{"compound": "pseudomorphic Os on bare cubic TaN(100)", "system": "2 monolayers", "method": "r2SCAN+rVV10", "remark": "includes a change of the substrate itself; a form with a torn or sheared substrate is lower; a soft, vacancy-free slab, unlike the real crystal; the slab's layers can slide, which moves energies by 0.2 eV", "vacuum level relative to the Fermi level [eV]": 5.16, "shortest interfacial bond length to substrate N [Å]": 2.10, "atoms-in-molecules (AIM) charge per atom of the first layer [e]": -0.16, "magnitude of the topmost atomic layer's Hirshfeld magnetic moment per atom (spin only) [μ_B]": 0.88, "d-band center of the topmost atomic layer (EF = 0) [eV]": -1.52}
{"compound": "Ag", "space_group": "Fm-3m", "system": "(111) surface, 16.6 Å slab, relaxed in the 1×1 cell, cut between atomic planes 2.37 Å apart, for the Ag atom 2.36 Å below the outermost atom", "method": "r2SCAN", "out-of-plane displacement Δz from the bulk site (positive outward) [Å]": -0.01, "magnitude of the lateral shift from the unrelaxed bulk position [Å]": 0.00, "QTAIM atomic charge [e]": 0.02, "nearest-neighbor Ag-Ag distance [Å]": 2.893}